Simulation summary

* gaseous PbOF, name: fluorooxolead: G0W0@ωB97X-D3(BJ)//ωB97X-D3(BJ) (remark: not checked against measurements) binding energy of occupied level 1 counted down from the HOMO, degenerate levels counted once 10.7 eV, binding energy of occupied level 2 counted down from the HOMO, degenerate levels counted once 10.9 eV, binding energy of occupied level 3 counted down from the HOMO, degenerate levels counted once 11.2 eV, binding energy of occupied level 4 counted down from the HOMO, degenerate levels counted once 11.8 eV, binding energy of occupied level 5 counted down from the HOMO, degenerate levels counted once 12.8 eV, binding energy of occupied level 6 counted down from the HOMO, degenerate levels counted once 12.9 eV